| Formula | Case | Theory | Remark | Result |
|---|---|---|---|---|
| a-Al₂O₃ (7.2 OH/nm²) | reaction Ta(NMe2)5 → Ta(NMe2)4* + NMe2* (Ta(NMe2)5 = pentakis(dimethylamido)tantalum), 1.11 nm² surface unit cell, gas-phase pressure of 10 Pa | transition-state theory on ωB97M-V//r2SCAN+rVV10 | r2SCAN+rVV10 missed its lab check on sticking probabilities; a higher saddle may lie on the way; a lower path may exist; crowded by its periodic images; includes a rearrangement of the surface; one patch of a glass that a learned potential made; other bonds change too; the slab has a lower form; with estimated vibrations | base-10 logarithm of the unimolecular rate constant from the adsorbed state in s⁻¹ at 250 °C -13.3 |
| alpha-cristobalite SiO₂(101) with 4.9 surface hydroxyls per nm² present as single silanols | reaction O-[C3H9Si]* + MoO2Cl2 → O-MoOCl2(O[C3H9Si])* at a full inhibitor layer of (dimethylamino)trimethylsilane (bound by SiMe3(NMe2) + H* → SiC3H9* + C2H7N; 2.5 per nm²), 1.63 nm² surface unit cell, gas-phase pressure of 10 Pa | transition-state theory on ωB97M-V//r2SCAN+rVV10 | not checked against measurements; with estimated vibrations | base-10 logarithm of the unimolecular rate constant from the adsorbed state in s⁻¹ at 400 °C -3.2 |
| amorphous Si3N4 with 4.3 NH2 and 4.3 NH per nm² | reaction N-H* + RuCpEt(CO)2 → N-Ru(C5H5)(CO)2* + C2H6 (RuCpEt(CO)2 = dicarbonyl(cyclopentadienyl)(ethyl)ruthenium), 1.16 nm² cell, gas at 10 Pa | transition-state theory on HSE06-D3(BJ)//r2SCAN+rVV10 | r2SCAN+rVV10 missed its lab check on sticking probabilities; its edge-sharing tetrahedra may be unusually reactive; one patch of a glass that a learned potential made; the slab has a lower form; with estimated vibrations | base-10 logarithm of the unimolecular rate constant from the adsorbed state in s⁻¹ at 250 °C -10.5 |
| pristine Ru(0001) | reaction [C6H5N]H* + Ru(EtCp)(dmpd) → [C6H5N]Ru(EtCp)* + Hdmpd (Ru(EtCp)(dmpd) = (2,4-dimethylpentadienyl)(ethylcyclopentadienyl)ruthenium) at a full inhibitor layer of aniline (bound by aniline → C6H6N* + ½ H2; 1.9 per nm²), 1.57 nm² surface unit cell, gas-phase pressure of 10 Pa | transition-state theory on optB88-vdW//r2SCAN+rVV10 | not checked against measurements; with estimated vibrations | base-10 logarithm of the unimolecular rate constant from the adsorbed state in s⁻¹ at 250 °C -3.5 |
| a-HfO₂ (6.7 OH/nm²) | reaction O-H* + HfCp(OMe)3 → O-Hf(C5H5)(OMe)2* + MeOH (HfCp(OMe)3 = (cyclopentadienyl)trimethoxohafnium) at a full inhibitor layer of bis(dimethylamino)dimethylsilane (bound by SiMe2(NMe2)2 + H* → SiC4H12N* + C2H7N; 1.7 per nm²), 1.19 nm² surface unit cell, gas-phase pressure of 10 Pa | transition-state theory on optB88-vdW//r2SCAN+rVV10 | not checked against measurements; from a constrained structure, not a true saddle; includes a rearrangement of the surface; one patch of a glass that a learned potential made; the top may be a constrained point on the way into the layer; with estimated vibrations | base-10 logarithm of the unimolecular rate constant from the adsorbed state in s⁻¹ at 250 °C -0.9 |
| pristine W(110) | reaction [C2H3O2]* + Ta(NMe2)5 → NMe2* + [C2H3O2]Ta(NMe2)4* (Ta(NMe2)5 = pentakis(dimethylamido)tantalum) at a full inhibitor layer of acetic acid (bound by AcOH → C2H3O2* + ½ H2; 7.4 per nm²), 1.48 nm² surface unit cell, gas-phase pressure of 10 Pa | transition-state theory on rev-vdW-DF2//r2SCAN+rVV10 | not checked against measurements; a surface atom is drawn up, over an unknown barrier; from a constrained structure, not a true saddle; with estimated vibrations | base-10 logarithm of the unimolecular rate constant from the adsorbed state in s⁻¹ at 250 °C -67.0 |